Computed values

1. amorphous InGaZnO4, Ga atom (bonded to 4 O; 3.52 Å from the defect) at an O vacancy holding one H (charge +1; as H on metal; the missing O was bonded to 3 In and 1 Zn; nearest metals Zn at 1.9 Å, In at 2.0 Å, In at 2.4 Å, In at 2.4 Å and Ga at 3.5 Å): r²SCAN (remark: such values missed their lab check; a learned potential made the glass) quadrupole coupling C_Q of ⁷¹Ga -9.8 MHz, field-gradient asymmetry η 0.73